DFT results

HSE06 on r2SCAN geometries predicts that an O atom (bonded to 2 Ga and 1 Zn; 2.95 Å from the defect) at an O vacancy holding one H (charge +1; as H on metal; the missing O was bonded to 2 In, 1 Ga and 1 Zn; nearest metals In at 2.0 Å, Zn at 2.2 Å, In at 2.8 Å, Ga at 3.3 Å and Ga at 3.5 Å) in melt-quenched amorphous InGaZnO<sub>4</sub> (quench rate 270 K/ps) (remark: such values missed their lab check; a learned potential made the glass; includes a lasting rearrangement of the glass) has a NQCC C_Q for ¹⁷O of 5.40 MHz.